Calculated properties

compound  system  functional  result
polar orthorhombic (Pca21) Hf0.5Zr0.5O2 with Y on 6.25% of the cation sites and compensating vacancies on 1.56% of the O sites  film orientation (001), -3% biaxial strain, Hf15Zr15Y2O63 simulation cell, one quasi-random structure  r2SCAN+rVV10  average Born effective charge of Y 4.02 e; average Born effective charge of Hf 5.22 e; average Born effective charge of Zr 5.31 e; average Born effective charge of O -2.63 e
polar orthorhombic (Pca21) ZrO2 with Y on 6.25% of the cation sites and compensating vacancies on 1.56% of the O sites  film orientation (001), +3% biaxial strain, Zr30Y2O63 simulation cell, one quasi-random structure  r2SCAN+rVV10  average Born effective charge of Y 3.96 e; average Born effective charge of Zr 5.33 e; average Born effective charge of O -2.67 e
yttrium–cerium co-doped tetragonal ZrO2 (P42/nmc), on 6.25% and 3.12% of cation sites respectively, with 1.56% of O sites vacant as compensation  σ = 0, single SQS configuration, Zr29Y2CeO63  r2SCAN+rVV10  average Born effective charge of Y 4.01 e; average Born effective charge of Zr 5.43 e; average Born effective charge of Ce 5.35 e; average Born effective charge of O -2.71 e
Y-doped monoclinic Hf0.5Zr0.5O2 (P21/c) with Y on 12.5% of cation sites and charge-compensating vacancies on 3.12% of O sites  σ = 0, single SQS configuration, Hf14Zr14Y4O62  r2SCAN+rVV10  average Born effective charge of Y 3.93 e; average Born effective charge of Hf 5.11 e; average Born effective charge of Zr 5.18 e; average Born effective charge of O -2.58 e